zinc-blende-type Al₀.₆₇Sc₀.₃₃N alloyed with La at a cation fraction of 16.7%, fully relaxed Al₂₄Sc₁₆La₈N₄₈ supercell, one special quasi-random structure by r2SCAN+rVV10 -> Al effective coordination number 3.9, average bond length of Al 1.930 Å, Sc effective coordination number 3.9, average bond length of Sc 2.088 Å, La effective coordination number 3.9, average bond length of La 2.366 Å